bare rutile SnO2(110), ordered monolayer of the thiol C12H10S (R-SH → RS* + H*, R = biphenyl-4-yl, H* on a surface anion), 3.11 molecules per square nanometre, with 2 in the computational cell by rev-vdW-DF2 (remark: this kind of calculation missed its lab check; sensitive to the slab's thickness; such changes were mostly too negative) → vacuum level shift ΔE_vac on coating, excluding band bending -1.32 eV
bare wurtzite ZnO(10-10), ordered monolayer of the sulfonic acid C4H10O3S (R-SO3H → RSO3* + H*, R = butyl, H* on a surface anion), 2.98 molecules per square nanometre, with 1 in the computational cell by BEEF-vdW on rev-vdW-DF2 geometries (remark: this kind of calculation missed its lab check; such changes were mostly too negative) → vacuum level shift ΔE_vac on coating, excluding band bending 0.37 eV
m-HfO2(-111) (hydroxylated, terminal OH 2.3/nm², bridging OH 2.3/nm²), ordered monolayer of the aminosilane C16H37NSi (O-H* + R-SiMe2(NMe2) → O-SiMe2R* + HNMe2, R = dodecyl), 2.29 molecules per square nanometre, with 1 in the computational cell by BEEF-vdW on rev-vdW-DF2 geometries (remark: this kind of calculation missed its lab check; such changes were mostly too negative) → vacuum level shift ΔE_vac on coating, excluding band bending -0.36 eV
bare Ni(111), ordered monolayer of the phosphonic acid C11H23O3P (R-PO(OH)2 → RPO3H* + ½ H2, R = undec-10-enyl), 4.81 molecules per nm², 1 per cell by BEEF-vdW on rev-vdW-DF2 geometries (remark: this kind of calculation missed its lab check; such changes were mostly too negative) → work function change upon coating -0.74 eV